Computed values

the reactant complex of the gas-phase abstraction Ru(CH2CHCH2)2(cod) + OH → Ru(cyclo[CH2CH2CHCHCH2CHCHCH])(CH2CHCH2)2 + H2O, doublet; cod: 1,5-cyclooctadiene | ωB97X-D3(BJ) | entropy at 298 K and 1 bar relative to the separated reactants: -99.1 J/(mol K) | total Hirshfeld charge on the first reactant's atoms: -0.02 e | net spin population on the first reactant's atoms: 0.03
a single Ga adatom on Si(111), with one F on each top Si atom | r²SCAN+rVV10 (remark: this method missed its lab check on barriers; may depend on the cell and k-mesh; an idealized termination) | hopping diffusion barrier in the easiest direction: 0.105 eV